Computed values

## baddeleyite (zirconium(IV) oxide), Sr(Zr)–Nb(Zr) complex, charge 0, spin 1/2, about C1 symmetry, nucleus: Zr with 7 O at 2.04 to 2.32 Å, 3.91 Å from the atom with the most spin
PBEsol on HSE06 geometries results
remark: this charge is never the stable one; the isotropic part is numerically unsure by about 3 MHz; the isotropic part lacks core polarization
⁹¹Zr isotropic hyperfine coupling constant: -4.30 MHz